Computed values

LAK ΔSCF on r2SCAN geometries run on amorphous Ga-Zn oxide (Ga:Zn = 1:5), Zn atom (neighbours O at 1.96, 2.04, 2.10 and 2.30 Å; H at 1.68 Å; nearest metal Zn at 2.67 Å; 1.68 Å from the defect) at interstitial H (charge -1; as H on metal; nearest metals Zn at 1.7 Å, Zn at 1.8 Å, Zn at 2.8 Å, Zn at 3.3 Å and Zn at 3.4 Å) (remark: not checked against measurements; a learned potential made the glass; usually not the lowest form at this charge; without the cell's charged background, about 0.2 eV higher per unit of positive charge) finished: core-level Zn 2p binding-energy shift (relative to its element's mean in the defect-free film) = -0.32 eV
r2SCAN ΔSCF run on amorphous mixed oxide of indium, gallium and zinc in the atomic proportions 2:1:3, Zn atom (neighbours O at 1.88, 1.93 and 2.03 Å; H at 1.66 Å; nearest metal Zn at 2.66 Å; 1.66 Å from the defect) at interstitial H (charge -1; as H on metal; nearest metals Zn at 1.7 Å, Zn at 1.8 Å, Zn at 1.9 Å, Ga at 3.5 Å and In at 3.5 Å) (remark: not checked against measurements; a learned potential made the glass; usually not the lowest form at this charge; includes a lasting rearrangement of the glass; without the cell's charged background, about 0.2 eV higher per unit of positive charge) finished: core-level Zn 2p binding-energy shift (relative to its element's mean in the defect-free film) = -0.32 eV
HSE06 ΔSCF on r2SCAN geometries run on amorphous mixed oxide of indium, gallium and zinc in the atomic proportions 3:1:2, nearest metal to an H on metal at an O vacancy holding one H (charge +1) (remark: not checked against measurements; a learned potential made the glass; without the cell's charged background, about 0.2 eV higher per unit of positive charge; some sites include a lasting rearrangement of the glass) finished: core-level Zn 2p binding-energy shift (relative to its element's mean in the defect-free film, mean over 9 sites where that is Zn) = 0.30 eV, core-level Zn 2p binding-energy shift (relative to its element's mean in the defect-free film, lowest of 9 sites where that is Zn) = -0.02 eV, core-level Zn 2p binding-energy shift (relative to its element's mean in the defect-free film, highest of 9 sites where that is Zn) = 0.54 eV
LAK ΔSCF on r2SCAN geometries run on Ga-Zn-O in the amorphous phase (Ga:Zn at. ratio 1:1), Zn atom (neighbours O at 1.91, 1.92, 2.11 and 2.11 Å; nearest metal Ga at 2.77 Å), defect-free, quenched sample 4 (remark: not checked against measurements; a learned potential made the glass) finished: core-level Zn 2p binding-energy shift (relative to its element's mean in the defect-free film) = 1.05 eV
LAK ΔSCF on r2SCAN geometries run on Ga-Zn-O in the amorphous phase (Ga:Zn at. ratio 1:2), Zn atom (neighbours O at 1.88, 1.92, 1.99 and 2.04 Å; nearest metal Zn at 2.94 Å; 2.89 Å from the defect) at an O vacancy (charge +2; the missing O was bonded to 1 Ga and 3 Zn; nearest metals Zn at 2.5 Å, Zn at 2.7 Å, Zn at 2.8 Å, Zn at 2.9 Å and Ga at 3.0 Å) (remark: not checked against measurements; a learned potential made the glass; includes a lasting rearrangement of the glass; without the cell's charged background, about 0.2 eV higher per unit of positive charge) finished: core-level Zn 2p binding-energy shift (relative to its element's mean in the defect-free film) = -1.04 eV
HSE06 ΔSCF on r2SCAN geometries run on low-density a-InGaZnO₄ (ρ = 4.75 g/cm³), metal atom (of those within 4 Å) whose 1s level changes most at an O vacancy (charge +2) (remark: not checked against measurements; a learned potential made the glass; without the cell's charged background, about 0.2 eV higher per unit of positive charge; some sites include a lasting rearrangement of the glass) finished: core-level Zn 2p binding-energy shift (relative to its element's mean in the defect-free film, mean over 14 sites where that is Zn) = 0.64 eV, core-level Zn 2p binding-energy shift (relative to its element's mean in the defect-free film, lowest of 14 sites where that is Zn) = -0.08 eV, core-level Zn 2p binding-energy shift (relative to its element's mean in the defect-free film, highest of 14 sites where that is Zn) = 1.71 eV
LAK ΔSCF on r2SCAN geometries run on amorphous In-Ga-Zn oxide (In:Ga:Zn = 1:1:2), Zn atom (with a share of the trapped electrons; neighbours O at 1.94, 2.05 and 2.23 Å; nearest metal In at 2.68 Å; 1.95 Å from the defect) at an O vacancy with one H 4.8 Å away (charge -1; as H on metal; the missing O was bonded to 1 In and 2 Zn; the metals nearest to the vacant site are In at 1.4 Å, Zn at 2.0 Å, Zn at 2.5 Å, Zn at 3.1 Å and Zn at 3.3 Å) (remark: not checked against measurements; a learned potential made the glass; metals trap two of the electrons, and in HSE06 such forms are almost never as stable as charge +1; without the cell's charged background, about 0.2 eV higher per unit of positive charge) finished: core-level Zn 2p binding-energy shift (relative to its element's mean in the defect-free film) = 0.03 eV
r2SCAN ΔSCF run on amorphous mixed oxide of indium, gallium and zinc in the atomic proportions 2:1:2, Zn atom (neighbours O at 2.03, 2.03 and 2.05 Å; H at 1.54 Å; nearest metal Zn at 2.67 Å; 1.54 Å from the defect) at an O vacancy with one H 2.2 Å away (charge -1; as H on metal; the missing O was bonded to 1 In and 3 Zn; the metals nearest to the vacant site are Zn at 1.5 Å, In at 1.9 Å, Zn at 2.4 Å, Zn at 2.5 Å and Zn at 3.7 Å) (remark: not checked against measurements; a learned potential made the glass; metals trap two of the electrons, and in HSE06 such forms are almost never as stable as charge +1; without the cell's charged background, about 0.2 eV higher per unit of positive charge) finished: core-level Zn 2p binding-energy shift (relative to its element's mean in the defect-free film) = 0.16 eV
LAK ΔSCF on r2SCAN geometries run on amorphous mixed oxide of indium, gallium and zinc in the atomic proportions 5:1:6, Zn atom (neighbours O at 1.97, 2.00 and 2.15 Å; H at 1.60 Å; nearest metal Zn at 2.77 Å; 1.6 Å from the defect) at interstitial H (charge -1; as H on metal; nearest metals Zn at 1.6 Å, Zn at 1.7 Å, In at 3.1 Å, In at 3.4 Å and Zn at 3.4 Å) (remark: not checked against measurements; a learned potential made the glass; usually not the lowest form at this charge; includes a lasting rearrangement of the glass; without the cell's charged background, about 0.2 eV higher per unit of positive charge) finished: core-level Zn 2p binding-energy shift (relative to its element's mean in the defect-free film) = 0.75 eV
HSE06 ΔSCF on r2SCAN geometries run on Ga-Zn-O in the amorphous phase (Ga:Zn at. ratio 2:1), Zn atom (neighbours O at 1.93, 1.94, 1.99 and 2.05 Å; nearest metal Zn at 2.68 Å; 2.5 Å from the defect) at interstitial H (charge +1; as a hydroxyl; nearest metals Ga at 2.4 Å, Zn at 2.5 Å, Ga at 2.6 Å, Ga at 3.0 Å and Ga at 3.1 Å) (remark: not checked against measurements; a learned potential made the glass; without the cell's charged background, about 0.2 eV higher per unit of positive charge) finished: core-level Zn 2p binding-energy shift (relative to its element's mean in the defect-free film) = 0.14 eV
r2SCAN ΔSCF run on amorphous mixed oxide of indium, gallium and zinc in the atomic proportions 1:4:1, Zn atom (neighbours O at 1.88, 1.97, 1.98 and 2.10 Å; nearest metal Ga at 2.86 Å), defect-free, quenched sample 3 (remark: not checked against measurements; a learned potential made the glass) finished: core-level Zn 2p binding-energy shift (relative to its element's mean in the defect-free film) = -0.10 eV
PBEsol ΔSCF on HSE06 geometries run on amorphous InGaZnO₄ with an amorphous SiO₂ overlayer (model #2), Zn atom (bonded to 3 O at 1.93 to 2.09 Å and 1 N at 1.95 Å; bonded to the added N; 1.4 Å into the amorphous InGaZnO4 from the interface) at an O vacancy with added N (charge -1; 2.2 Å into the amorphous InGaZnO4 from the interface) in a stack (remark: atoms' shifts narrowly missed their lab check; one small model of the interface; includes a wider rearrangement of the stack) finished: core-level Zn 2p binding-energy shift (relative to the same atom without the defect) = -0.50 eV, initial-state part of the Zn 2p shift (relative to the same atom without the defect) = -0.34 eV, final-state (screening) part of the Zn 2p shift (relative to the same atom without the defect) = -0.16 eV
r2SCAN ΔSCF run on amorphous mixed oxide of indium, gallium and zinc in the atomic proportions 1:3:2, Zn atom (neighbours O at 1.95, 2.01 and 2.08 Å; H at 1.63 Å; nearest metal Zn at 2.64 Å; 1.63 Å from the defect) at an O vacancy holding one H (charge +1; as H on metal; the missing O was bonded to 1 Ga and 3 Zn; nearest metals Zn at 1.9 Å, Zn at 1.9 Å, Ga at 2.4 Å, Zn at 3.0 Å and Ga at 3.4 Å) (remark: not checked against measurements; a learned potential made the glass; without the cell's charged background, about 0.2 eV higher per unit of positive charge) finished: core-level Zn 2p binding-energy shift (relative to its element's mean in the defect-free film) = 0.58 eV
r2SCAN ΔSCF run on amorphous In-Zn oxide (In:Zn = 1:2), Zn atom (neighbours O at 1.94, 1.97 and 2.02 Å; H at 1.68 Å; nearest metal Zn at 2.94 Å; 1.68 Å from the defect) at an O vacancy holding one H (charge +1; as H on metal; the missing O was bonded to 2 In and 2 Zn; nearest metals Zn at 1.9 Å, In at 2.3 Å, Zn at 2.6 Å, In at 2.7 Å and Zn at 3.1 Å) (remark: not checked against measurements; a learned potential made the glass; without the cell's charged background, about 0.2 eV higher per unit of positive charge) finished: core-level Zn 2p binding-energy shift (relative to its element's mean in the defect-free film) = 0.49 eV
HSE06 ΔSCF run on amorphous HfO₂/amorphous InGaZn₄O₇ heterostructure, Zn atom (bonded to 3 O at 1.97 to 2.06 Å and 1 Zn at 2.79 Å; 1.8 Å from the defect's centre; 5.6 Å into the amorphous InGaZn4O7 from the interface) at an O vacancy (charge 0; 5.5 Å into the amorphous InGaZn4O7 from the interface) in a stack (remark: atoms' shifts narrowly missed their lab check; one small model of the interface) finished: core-level Zn 2p binding-energy shift (relative to the same atom without the defect) = 0.04 eV
PBEsol ΔSCF on r2SCAN geometries run on zinc-blende ZnSe in F-43m, In on Zn's site next to N on Se's site, charge 0, atom: Zn with 1 N at 1.99 Å and 3 Se at 2.51 to 2.54 Å, 2.0 Å from the defect (remark: such values missed their lab check, which had only other elements) finished: core-level Zn 2p binding-energy shift (relative to the perfect crystal) = -0.24 eV